{"compound": "a free-standing (011) film of 8 cation layers cut from polar orthorhombic (Pca21) ZrO2", "system": "polar axis c, with 1 × (OH⁻ added on the positive face and H⁺ added on the negative face) per 38 Å² cell", "method": "r2SCAN+rVV10", "remark": "not checked against measurements; rough, as the bare film leaves this phase", "energy of reaction of the pristine film with H2O, per charge pair formed on its faces (negative if exothermic) [eV]": -1.074}
{"compound": "unsupported 8-cation-layer (001) slab cleaved from ferroelectric o-HfO2 (Pca21)", "system": "polar axis c, with 2 × (O replaced by 2 F) on each face per 26 Å² cell, faces named by its polarization as cut", "method": "HSE06 on r2SCAN+rVV10 geometries", "remark": "not checked against measurements; the film left that phase as it relaxed, and what it became depends on the search; rough, as the bare film leaves this phase", "formation energy of the F-substituted slab from the clean slab and HF with loss of H2O, per O replaced by 2 F (negative if favourable) [eV]": -2.352}